DFT results

VAu2BaSe4 (010) (I222, no. 23), thickness t = 7.8 Å by r2SCAN meta-GGA -> electron affinity 4.89 eV
beta-Mg2Si (311), thickness t = 17.2 Å by HSE12s -> electron affinity 3.63 eV
Cs4RuO4 (I4/m), (100) surface, 8.5 Å film by DFT (PBEsol) (remark: not the ground state) -> electron affinity 1.19 eV
Mg2PbS3, (11-20) film, about 8 Å thick (on the ordered crystal's own axes), with Hg for the outermost Pb by optB86b-vdW -> electron affinity 5.00 eV
HgGeSe (100) (Pmn21, no. 31), thickness t = 9.7 Å by DFT (PBEsol) -> electron affinity 4.30 eV
InTlF3 (010) (C2/m, no. 12), thickness t = 8.7 Å by HISS -> electron affinity 2.72 eV
rutile TiO2 (P42/mnm), (001) surface, 5.9 Å film by DFT (PBEsol) -> electron affinity 4.15 eV; vs measured: TiO2 (rutile, P42/mnm): electron affinity 4 eV (single crystal, derived from Au barrier height, assuming effective mass 9 m0, Au Schottky barrier)
CaBaSi (100) (Pnma, no. 62), thickness t = 12.7 Å by DFT (PBEsol) -> electron affinity 2.68 eV
Mg2CdZn2Se5 (Imm2), (100) surface, 4.1 Å film by DFT (PBEsol) -> electron affinity 3.46 eV
YH2Cl (11-20) (P6/mmm, no. 191), thickness t = 15.2 Å by DFT (PBEsol) -> electron affinity 3.76 eV
CdFrI3 (110) (C2/m, no. 12), thickness t = 17.4 Å by r2SCAN meta-GGA -> electron affinity 2.80 eV
CoPS (P21/c), (010) surface, 13.4 Å film by HSE06 hybrid DFT -> electron affinity 4.39 eV